Simulation summary

Task: estimate the DFT (LDA) result for NaIn2I3 in Immm, no. 71 ((010) biaxial strain, ε = -3%).
Answer: calculated minimum direct band gap 1.360 eV